Simulation summary

bare silicon (100) with p(2×2) dimer buckling, one impact of a neutral 25 eV Xe atom, incident along the normal, on a line that passes 1.79 Å from Si at the top and 0.84 Å from Si 1.4 Å below the top, slab at 0 K | r2SCAN molecular dynamics (remark: not checked against measurements; one trajectory, not a mean) | kinetic energy of the scattered Xe: 2.09 eV | E_out/E_in for reflected Xe: 8.4 % | θ_f (scattered Xe, from normal): 11 deg | Xe scattering angle on reflection (0 = undeflected): 169 deg
GaAlSb2 (P-4m2, no. 115), point defect Rh_Al, an ordered alloy | HSE06 hybrid DFT (remark: spin-orbit coupling matters here, and is left out; less sure for a partly filled d or f shell; a charge may not be stable) | ε(-/2-) − E_v: 0.97 eV | E_c − ε(-/2-): 0.13 eV
Si dangling bond (backed by three O) with added O near the interface of SiO2 on Si(110), 4.3 Å into the amorphous SiO2 from interface 2 | r2SCAN meta-GGA (remark: one site in one model; the site was built around H, so may be tight; a lower structure may be missing; not checked against measurements) | detachment energy of oxygen as a free atom, with the charge state staying at 0: 5.35 eV | oxygen binding energy referenced to the free atom for a Fermi level at the silicon valence band edge (positive when bound): 4.97 eV | binding energy E_b with respect to a free O atom (E_F at Si mid-gap, E_b > 0 if bound): 5.73 eV | binding energy E_b with respect to a free O atom (E_F at the Si CBM, E_b > 0 if bound): 6.27 eV
Ta(110) (clean surface), surface Ta atom (bonded to 10 Ta, and to O of the adsorbate; 0.1 Å above the adsorbate-free surface's top heavy atom; one of 2 alike) beside intact adsorbed iPrOH, coverage 0.81 per nm² | r2SCAN+rVV10 (remark: at best metastable, as a reacted form is lower) | minimum Ta–Ta bond length: 2.80 angstrom | largest bonded Ta–Ta distance: 3.39 angstrom | Ta(surface)-O(adsorbate) bond distance: 2.36 angstrom
elementary step *SiFI3 → *SiFI2 + *I on the Ni/Si-terminated (010) facet of NiSi in the cell setting with b < a < c | harmonic transition-state theory on rev-vdW-DF2 (remark: this method missed its lab check on barriers; it probably has a faster way to split; no saddle, as the path falls straight to the products; a reactant or product has no intact minimum) | log10 of the backward rate constant in site⁻¹ s⁻¹ at 300 °C and unit coverages: 3.3
H_i defect in amorphous In-Ge oxide, cation ratio In:Ge = 5:1, Fermi level at the conduction band minimum, against ½H2 | r2SCAN meta-GGA (remark: a learned potential made the glass; not checked against measurements) | formation energy spread (1σ) over sites at charge +1: 0.26 eV | width (standard deviation) of the distribution of formation energies over sites for charge -1 (hydride centers only at -1): 0.23 eV
HfO2 (Pca21, no. 29), Ta_Hf–La_Hf, charge +1, spin 1/2, about C1 symmetry, nucleus: Hf with 7 O at 2.00 to 2.32 Å, 2.08 Å from the atom with the most spin | HSE06 hybrid DFT (remark: a lower, rearranged state exists; the electron may be partly the host's own; the isotropic part lacks core polarization) | principal component of A(¹⁷⁷Hf) with the smallest absolute value: -22.8 MHz | ¹⁷⁷Hf principal hyperfine coupling constant (middle by magnitude): -24.1 MHz | largest-magnitude principal value of the ¹⁷⁷Hf hyperfine tensor: -26.6 MHz
the aqueous cleavage of the Si-O bond of Si(OSiH3)2(OH)-OH (a cluster model of SiO2) by HF with HCl, 3 further explicit waters, etchant at 1 mol/L, its parts already together, associative path | LC-ωPBE-D3(BJ)/SMD//B3LYP-D4 (remark: this method missed its lab check) | effective activation Gibbs energy at 25 °C (maximum rise above the lowest preceding minimum, reactants included): 63.1 kJ mol⁻¹ | base-10 logarithm of the per-bond Eyring rate in s⁻¹ at 25 °C and a pre-associated etchant concentration of 1 mol L⁻¹: 1.7
gaseous MoCp(OMe), name: (cyclopentadienyl)(methoxo)molybdenum | G0W0@ωB97X-D3(BJ)//ωB97X-D3(BJ) (remark: not checked against measurements) | ionization energy of occupied level 7, counted from the highest, degenerate levels grouped: 12.8 eV | ionization energy of occupied level 8, counted from the highest, degenerate levels grouped: 13.1 eV | ionization energy of occupied level 9, counted from the highest, degenerate levels grouped: 14.0 eV | ionization energy of occupied level 10, counted from the highest, degenerate levels grouped: 15.2 eV | ionization energy of occupied level 11, counted from the highest, degenerate levels grouped: 15.4 eV | ionization energy of occupied level 12, counted from the highest, degenerate levels grouped: 17.6 eV
non-crystalline In–Ga–Zn oxide with [In]:[Ga]:[Zn] = 1:3:6, O atom (bonded to 1 In, 2 Ga and 1 Zn; 3.63 Å from the defect) at interstitial H (charge -1; as H on metal; nearest metals Zn at 1.7 Å, Zn at 1.7 Å, Ga at 2.9 Å, Zn at 3.1 Å and Ga at 3.4 Å) | LAK on r2SCAN geometries (remark: such values missed their lab check; a learned potential made the glass; usually not the lowest form at this charge) | ¹⁷O quadrupolar coupling constant C_Q: -2.03 MHz
zinc-blende AlP (F-43m, no. 216), point defect Te_P, with the pure elements as reservoirs | HSE06 hybrid DFT (remark: not checked against measurements) | formation energy ΔE_f with the Fermi level at the center of the bandgap: 0.52 eV | favoured charge state with the Fermi energy at the middle of the band gap: 1 e | formation energy (charge +1, Fermi level at VBM): -0.62 eV
amorphous Ga-Zn oxide (Ga:Zn = 5:1), H atom (neighbours Ga at 1.55 Å (which has 3 O); nearest O at 2.47 and 2.66 Å) at an O vacancy holding one H (charge +1; as H on metal; the missing O was bonded to 3 Ga; nearest metals Ga at 1.8 Å, Ga at 2.1 Å, Ga at 2.9 Å, Ga at 3.1 Å and Ga at 3.7 Å) | HSE06 on r2SCAN geometries (remark: such values missed their lab check, which had only other elements; a learned potential made the glass; includes a lasting rearrangement of the glass) | ²H NMR quadrupolar coupling parameter C_Q: 0.076 MHz | electric-field-gradient (EFG) asymmetry η: 0.07
the reaction SiH2Br2* → SiHBr2* + H* on Si-terminated C49-TiSi2(021) (axes a < c < b) | rev-vdW-DF2 (remark: this method missed its lab check; the path may rise further; only an estimate, as no saddle converged) | energy barrier for the surface reaction from the adsorbed initial state: 0.34 eV | transition-state energy referenced to the vapor-phase reactant: -0.06 eV
gaseous Sr(C5Me5)2, name: bis(pentamethylcyclopentadienyl)strontium | G0W0@ωB97X-D3(BJ)//ωB97X-D3(BJ) (remark: not checked against measurements) | ionization energy of occupied level 20, counted from the highest, degenerate levels grouped: 23.7 eV | ionization energy of occupied level 21, counted from the highest, degenerate levels grouped: 26.0 eV
α-quartz SiO2 (P3221), vacancy of O next to interstitial H, net spin 0 μB at charge +3 and 1 μB at charge +2 | HSE06 hybrid DFT (remark: one charge is never the lowest (negative U); the pair isn't bound at some charges; an unsure charge correction) | ΔQ (+3/+2): 4.97 amu^½ Å | peak atomic displacement for the +3/+2 charge-state pair: 0.59 angstrom
Ag_6/ML-MoSe2 (ML = monolayer), lowest form found, unreacted with the surface | HSE06+D3(BJ)//r2SCAN+rVV10 (remark: the same calculation in r2SCAN+rVV10 missed its lab check) | −E_form per atom of the adsorbed cluster, relative to isolated adatoms (positive = stable): 1.01 eV | E_b = (E_slab + n E_atom − E_cluster/slab)/n: 1.88 eV | reaction energy for dissociation into adsorbed fragments of 4 and 2 atoms: 2.02 eV
hydroxylated (0001) surface of α-Al2O3 at a bridging OH coverage of 15.3 nm⁻², band of the O-H stretch of hydrogen-bonded OH bonded to two Al (one mode per cell) at the reacting site after the step Ru(dmbd)(CO)3 → Ru(dmbd)(CO)2* + CO (dmbd = 2,3-dimethylbutadiene), 1.4 nm² cell | r2SCAN+rVV10 (remark: the product may have lower forms) | avg. bond length (stretching bonds): 0.966 angstrom | Cartesian harmonic force constant k coupling the two atoms along their bond: 46.2 eV/Å² | H···C hydrogen bond distance: 2.19 angstrom
free-standing (11-20) La2O3 slab (hexagonal, P-3m1) comprising 9 cation layers, indexed on a 3.9 × 3.9 × 6.1 Å cell, bare | r2SCAN+rVV10 (remark: not checked against measurements) | surface energy σ (mean of both faces): 1.3 J/m2 | energy relative to bulk hexagonal (P-3m1) phase: 377.3 meV per cation | abs. face-to-face vacuum-level offset: 0.00 eV
non-crystalline In–Ga–Zn oxide with [In]:[Ga]:[Zn] = 2:3:1, O atom (neighbours Ga at 1.90 Å (which has 5 O), Ga at 1.98 Å (4 O), In at 2.11 Å (5 O), Zn at 2.20 Å (5 O); 2.47 Å from the defect) at an O vacancy (charge 0; the missing O was bonded to 2 In and 2 Ga; nearest metals Ga at 1.6 Å, In at 1.8 Å, In at 2.5 Å, Ga at 2.8 Å and Zn at 2.9 Å), 1 eV broadening, energy scale calibrated to ZnO's measured peak | r2SCAN with a full core hole (remark: not checked against measurements; a learned potential made the glass) | σ_peak (O K-edge absorption, 1st of 4 peaks): 1.19 Mb | O K-edge XAS peak cross-section (peak 2 of 4): 0.78 Mb | oxygen K-edge X-ray absorption cross section at peak 3 of 4: 0.80 Mb | peak absorption cross section σ_peak at the oxygen K edge (4th peak out of 4): 0.32 Mb
Ge(110) with a single hydrogen atom chemisorbed on each first-layer germanium atom, etch step (*Ge)(*GeH)Ge(OH)2 + HF(g) → (*Ge)GeF(OH)2 + *GeH2 (HF breaking the Ge-Ge chain bond; once the site has reacted with 1 H2O), 1.36 nm² cell | RPBE//r2SCAN+rVV10 (remark: not checked against measurements) | E_ads = E(surface + reactant) − E(surface) − E(reactant): -0.30 eV | E(product) − E(separated reactants): 0.78 eV | reaction energy from separated reactants to product at the most favorable site found: 0.52 eV
OsAl (Pm-3m), He trapped at a vacancy of Al, He next to 7 Al and 7 Os, one Os atom moved from its own site to a site of Al | r2SCAN+rVV10 on rescaled r2SCAN geometries (remark: not checked against measurements; the lone vacancy reconstructs, with one Os atom moved from its own site to a site of Al) | interstitial He–vacancy binding energy without zero-point correction (positive = attractive): 3.30 eV | He–vacancy binding energy (relative to interstitial He, positive for attraction, with r2SCAN ZPE correction): 3.30 eV
N replacing O near the interface of a SiO2 overlayer on Si3N4, 1.4 Å into the amorphous SiO2 from interface 2, at a site bonded to 2 Si | HSE06 hybrid DFT (remark: one site in one model; this method missed its lab check) | ε_vert(0→-1) − E_VBM(a-Si3N4): 2.46 eV | lattice relaxation energy following the vertical 0 → -1 transition: 1.23 eV | ε_vert(-1→0) − E_VBM(a-Si3N4): 0.15 eV | lattice relaxation energy following the vertical -1 → 0 transition: 1.08 eV | ΔQ (0/-1): 2.3 amu^½ Å
hexagonal GaN, point defect Mo_i, charge +4 | r2SCAN meta-GGA | atoms-in-molecules (AIM) charge of one gallium atom 2.9 Å from the defect's center: 1.62 e | average Bader charge of 2 Ga atoms 3.6 Å from the defect center: 1.64 e | atoms-in-molecules (AIM) charge of one nitrogen atom 3.6 Å from the defect's center: -1.59 e
baddeleyite (ZrO2), Ta_Zr–Sc_Zr, in its lowest form at each charge | HSE06 hybrid DFT (remark: the supercell may bias an open shell's anisotropy; not checked against measurements) | formation energy relative to the unstrained crystal at -1.5% hydrostatic volume strain, charge +1, Fermi energy at the valence band edge: -94 meV | formation energy relative to the unstrained crystal at +1.5% hydrostatic volume strain, charge +1, Fermi energy at the valence band edge: 75 meV | ΔE_form (-2% biaxial strain, (001) plane, q = +1, E_F at VBM): -222 meV | ΔE_form (+2% biaxial strain, (001) plane, q = +1, E_F at VBM): 138 meV | change in defect formation energy at -1% strain under uniaxial stress along [100], charge state +1, Fermi level at the VBM: -40 meV | change in defect formation energy at +1% strain under uniaxial stress along [100], charge state +1, Fermi level at the VBM: 35 meV
uncovered (100) face of Si0.5Ge0.5, reconstructed into asymmetric dimers with primitive (2×2) periodicity, C atom (bonded to 2 H, C and S) of intact adsorbed EtSH, coverage 0.82 per nm² | r2SCAN+rVV10 (remark: one random arrangement of the alloy) | r(C-H): 1.09 angstrom | C–C bond length: 1.51 angstrom | r(C-S): 1.83 angstrom | z − z(top heavy atom of the adsorbate-free surface): 1.5 angstrom
aqueous cleavage of the Ge-H bond of Ge(GeH3)3-H (a cluster model of germanium) by HF with H3O⁺, 3 further explicit waters, etchant at 1 mol/L, its parts already together, direct path with no adduct | r2SCAN-D4/SMD//B3LYP-D4 (remark: this method missed its lab check; the change with temperature is unreliable; ωB97M-V's barriers for Ge and SiGe are far above those from measured etch rates) | base-10 logarithm of the per-bond Eyring rate in s⁻¹ at 80 °C and a pre-associated etchant concentration of 1 mol L⁻¹: -6.9
zircon-type HfSiO4, Si_Hf–Al_Si, charge 0, spin 1/2, about C1 symmetry, nucleus: Hf with 8 O at 2.10 to 2.43 Å, 3.54 Å from the atom with the most spin | HSE06 hybrid DFT (remark: a lower, rearranged state exists; the isotropic part lacks core polarization) | ¹⁷⁷Hf isotropic hyperfine parameter a_iso: -8.71 MHz | ¹⁷⁷Hf dipolar HFC A_dip (A∥ = A_iso + 2A_dip): 0.45 MHz
N vacancy plus O close to the interface between HfO2 and the (0001) face of GaN, 1.5 Å into the GaN from interface 1, the Ga face, (0001), of GaN against HfO2 | HSE06 hybrid DFT (remark: one site in one model; its depth differs with its charge) | total spin moment in charge state -1: 0.00 Bohr magnetons | shortest bond length of the O atom, to Ga, charge state -1: 1.840 angstrom | net atomic charge on the O atom from IAO population analysis, charge state -1: -0.76 e
CuAu-I ordered InGaAs2 (P-4m2), S on As's site next to interstitial H, In and Ga in alternate (001) planes (the real alloy is mostly random), charge 0, Cs symmetry, local vibrational mode: the 5th highest of 5 | r2SCAN meta-GGA (remark: may lie within the host's longitudinal optical band) | harmonic isotope shift for ³²S → ³⁴S at the S atom of the defect: -6.8 cm^-1
homogeneous gas reaction in which VOCl3 and Al(C2H5)3 swap ligands to yield VO(C2H5)Cl2 and Al(C2H5)2Cl | ωB97M-V//ωB97X-D3(BJ) (remark: not checked against measurements) | ΔH of reaction at 298 K: -80.6 kJ mol⁻¹ | reaction Gibbs energy Δ_rG at 100 °C and 1 bar: -86.7 kJ mol⁻¹ | reaction Gibbs energy Δ_rG at 200 °C and 1 bar: -88.5 kJ mol⁻¹ | reaction Gibbs energy Δ_rG at 300 °C and 1 bar: -90.4 kJ mol⁻¹ | reaction Gibbs energy Δ_rG at 400 °C and 1 bar: -92.3 kJ mol⁻¹
antipolar orthorhombic (Pbca) ZrO2 with In on 6.25% of the cation sites and compensating vacancies on 1.56% of the O sites, clamped to the polar phase's (001) plane at -2% biaxial strain, in its own lowest orientation, one quasi-random Zr30In2O63 cell | DFT-LDA (remark: not checked against measurements) | shortest axis of the pseudocubic unit cell: 4.924 angstrom | intermediate pseudo-cubic cell parameter: 5.108 angstrom | longest pseudocubic lattice parameter: 5.222 angstrom
β-Ga2O3(010) surface without terminating groups, etch step *Ga + *OH + HF(g) → *Ga-F + H2O(g) (HF turning OH into H2O; once the site has reacted with 1 HF), 1.37 nm² cell | r2SCAN+rVV10 (remark: the surface is metastable, as it has a lower form; charges from the smooth valence density) | q_Bader(reacting O) at the TS: -1.32 e | q_Bader(reacting F) at the TS: -0.77 e | q_Bader(reacting H) at the TS: 0.75 e